First-principles data

MACE-MPA-0 (machine-learned potential) predicts that Hf2GeAs3 (P-4m2) has an average volume per atom of 18.6 Å3/atom.
PET-MAD-S 1.6 (machine-learned potential) gives InAl<sub>3</sub>N<sub>2</sub>As<sub>2</sub> (P3m1) an average volume per atom of 17.4 Å3/atom.
HSE06 predicts that RbScZnCl<sub>6</sub> (rubidium scandium zinc chloride) (P312) has an average volume per atom of 29.9 Å3/atom.
PET-OMat-S (machine-learned potential) predicts that ZnSb<sub>2</sub> (zinc antimonide) (I4<sub>1</sub>22) has an average volume per atom of 28.4 Å3/atom.
SevenNet-l3i5 (machine-learned potential) predicts that Al6GaSb3As4 (R3m) has an average volume per atom of 26.5 Å3/atom.
HSE06 predicts that the Pt-Cd-Ga compound Pt<sub>2</sub>CdGa<sub>2</sub> (P-3m1) has an average volume per atom of 17.7 Å3/atom.
PET-OMAD-S+D3(BJ) (machine-learned potential) predicts that Al4As3Sb (Pmm2) (at 3 GPa) has an average volume per atom of 22.7 Å3/atom.
PET-OMAD-S (machine-learned potential) gives MgZn<sub>3</sub>S<sub>2</sub>Se<sub>2</sub> (Amm2) an average volume per atom of 21.6 Å3/atom.